Crystal & Space group & Functional & Remark & Mixing enthalpy with respect to I4mm AuAg2In2 and I4mm AuAg2Sn2 [meV/atom] \\
\hline
Sn3InAg4Au2 & Amm2 & HSE06 & doubtful: it includes the strain energy of another functional's geometry & 10.27 \\